Computed values

orthorhombic Li2CsSb in Pmmn, #59 was studied in HISS, where its calculated largest energy gap near the Fermi level equals 1.630 eV and its calculated occupied-unoccupied gap equals 1.630 eV.
Within SCAN+rVV10, the point defect Ga(Sn) (site 1 of 2) in trigonal PtSn2HfSe8 in P3m1, #156 (1 in every 6 substituted) (remark: doubtful) is found to have a calculated largest energy gap near the Fermi level of 0.372 eV.
tetragonal ZnSr2Te2F2 in P-4m2, #115 was studied in r2SCAN0, where its calculated largest energy gap near the Fermi level equals 3.683 eV and its calculated occupied-unoccupied gap equals 3.683 eV.
The point defect Va(Br)^0 (site 2 of 2) in orthorhombic AuCs4Br3 in Cmmm, #65 (32-atom host supercell) was studied in HSE06, where its calculated largest energy gap near the Fermi level equals 3.050 eV, its calculated occupied-unoccupied gap equals 0.495 eV, its total spin moment ms of the cell equals 1 Bohr magnetons and its max. atomic spin moment ms equals 0.021 Bohr magnetons.